DFT results

Task: estimate the HSE06 result for Cu1 Eu2 P2 Pd1 in #187.
Answer: density of states within about 0.2 eV of the Fermi level 0.244 states/eV per atom, spin polarisation near the Fermi level 43.65 % and largest spin moment on one atom 6.929 μB

Q: What does HSE06 give for Ir1 Mo3 Nb3 Ru1 in #25?
A: The density of states within about 0.2 eV of the Fermi level is 0.741 states/eV per atom.

Task: estimate the HSE06 result for Hf3NiN in Cmcm.
Answer: density of states within about 0.2 eV of the Fermi level 0.330 states/eV per atom

Q: What does TPSS give for C2 Sc1 Te2 Y3 in #156?
A: The density of states within about 0.2 eV of the Fermi level is 0.182 states/eV per atom.